Ta(CH₃)₃I₂ + Al(CH₃)₃ → Ta(CH₃)₄I + Al(CH₃)₂I TS (ligand exchange, gas phase), singlet pathway; ωB97X-D3(BJ); Ta-I distance (breaking bond) 2.75 Å; Ta-I Mayer bond order (breaking bond) 0.93; Al-C distance (breaking bond) 1.98 Å; Al-C Mayer bond order (breaking bond) 0.98; Ta-C distance (forming bond) 3.55 Å; Ta-C Mayer bond order (forming bond) 0.09